First-principles data

When SeTeTi (space group R3m, no. 160) is calculated with PBE+D3(BJ), the energy of formation is -0.80 eV/atom.
We ran GGA-PBE on Mo2SeTe3 (space group P3m1) (remark: doubtful: it includes the strain energy of another functional's geometry) and found that its energy of formation is -0.36 eV/atom.
We ran GGA-PBEsol on Pb₂SeTe (space group C2/m, no. 12) (atomic ordering with C2/m symmetry) and found that its energy of formation is -0.44 eV/atom.
We ran PET-OMat-S (machine-learned potential) on CuRh (space group Cmmm, no. 65) and found that its energy of formation is 0.15 eV/atom.